Simulation summary

PET-OMat-S (machine-learned potential) gives B2 ZrRu (Pm3̄m, no. 221) a bulk modulus of 180 GPa. SevenNet-l3i5+D3(BJ) (machine-learned potential) predicts that MgCdSn2O6 (R3) has a bulk modulus of 139 GPa.